Simulation summary

| compound | symmetry | case | functional | remark | ¹⁷O HFC principal value Aii (lowest in magnitude) [MHz] | ¹⁷O principal hyperfine coupling constant (middle by magnitude) [MHz] | oxygen-17 hyperfine interaction tensor eigenvalue farthest from zero [MHz] | core correction A1c to the ¹⁷O Fermi-contact hyperfine coupling [MHz] |
|---|---|---|---|---|---|---|---|---|
| B4 OZn | - | defect pair of Cu incorporated on the Zn sublattice and Sn incorporated on the Zn sublattice (CuZn–SnZn), charge +2, spin 1/2, about C1 symmetry, nucleus: O with 1 Cu at 1.91 Å and 3 Zn at 1.97 to 2.00 Å, 1.91 Å from the atom with the most spin | HSE06 hybrid DFT | - | -21.6 | -21.6 | -68.9 | 12.5 |
| baddeleyite (O2Zr) | - | defect pair of C incorporated on the O sublattice and Mg incorporated on the Zr sublattice (CO–MgZr), charge -1, spin 1/2, on the O site with 3 Zr at a mean 2.09 Å, about C1 symmetry, nucleus: O with 4 Zr at 2.05 to 2.28 Å, 2.59 Å from the atom with the most spin | HSE06 hybrid DFT | this charge is never the stable one | -9.63 | -9.76 | -18.9 | 2.02 |
| α-Al2O3 | - | defect pair of La incorporated on the Al sublattice and an O vacancy defect (LaAl–VO), charge +1, spin 1/2, about C1 symmetry, nucleus: O with 4 Al at 1.87 to 1.98 Å, 3.3 Å from the atom with the most spin | HSE06 hybrid DFT | - | -32.7 | -32.9 | -51.8 | 4.40 |
| quartz (O2Si) | No. 154 | defect pair of Hf incorporated on the Si sublattice and interstitial O (Hf_Si–O_i), charge +2, spin 1, about C1 symmetry, nucleus: O with 1 O at 1.22 Å, part of the defect and with the most spin | HSE06 hybrid DFT | - | 72.8 | -87.2 | -104 | 91.4 |
| monoclinic HfO2 | P21/c | Lu on Hf's site next to Sn on Hf's site, charge +1, spin 1, about C1 symmetry, nucleus: O with 3 Hf at 2.05 to 2.21 Å, 2.58 Å from the atom with the most spin | HSE06 hybrid DFT | - | -0.37 | -0.67 | -25.9 | 7.16 |
| HfO4Zr | No. 7 | defect pair of Ta incorporated on the Hf sublattice and a H interstitial (Ta_Hf–H_i), polar orthorhombic phase, Hf and Zr in alternate (001) planes, charge -1, spin 1/2, about C1 symmetry, nucleus: O with 1 Ta at 2.05 Å, 2 Zr at 2.05 to 2.13 Å and 1 H at 2.28 Å, 2.05 Å from the atom with the most spin | HSE06 hybrid DFT | - | 3.65 | 4.65 | -12.8 | 2.92 |
| beta-Ga2O3 | C2/m | Ir on Ga's site, charge +1, spin 1/2, on the Ga site with 6 O at a mean 2.00 Å, about Cs symmetry, nucleus: O with 2 Ga at 1.86 to 1.98 Å and 1 Ir at 1.99 Å, 1.99 Å from the atom with the most spin, mean of 2 alike | HSE06 hybrid DFT | - | 0.75 | 2.35 | -20.4 | 4.94 |
| tetragonal O3SrTi | - | Pt incorporated on the Ti sublattice (PtTi), charge -1, spin 1/2, about C1 symmetry, nucleus: O with 1 Ti at 1.92 Å, 1 Pt at 2.00 Å and 4 Sr at 2.63 to 2.90 Å, 2.0 Å from the atom with the most spin | HSE06 hybrid DFT | some of the distortion may be the host's own | -10.9 | -11.0 | -17.6 | 1.26 |
| zircon-type O4SiZr | - | defect pair of F incorporated on the O sublattice and a Zr vacancy defect (FO–VZr), charge 0, spin 1/2, about C1 symmetry, nucleus: O with 1 Si at 1.61 Å and 2 Zr at 2.15 to 2.28 Å, 2.72 Å from the atom with the most spin | HSE06 hybrid DFT | this charge is never the stable one | 2.95 | 3.13 | -11.4 | 3.76 |
| hafnon (HfO4Si) | - | defect pair of B incorporated on the Si sublattice and F incorporated on the O sublattice (BSi–FO), charge +1, spin 1/2, about Cs symmetry, nucleus: O with 1 Si at 1.63 Å and 2 Hf at 2.09 to 2.34 Å, 2.85 Å from the atom with the most spin, mean of 2 alike | HSE06 hybrid DFT | - | 0.22 | 0.31 | -10.6 | 2.78 |
| alpha-quartz GeO2 | - | defect pair of Al incorporated on the Ge sublattice and P incorporated on the Ge sublattice (AlGe–PGe), charge +1, spin 1/2, about C1 symmetry, nucleus: O with 1 Al at 1.71 Å and 1 Ge at 1.73 Å, 2.7 Å from the atom with the most spin | HSE06 hybrid DFT | HSE06, which gave the structure, may spread the hole too far | 4.41 | 4.52 | -50.8 | 15.5 |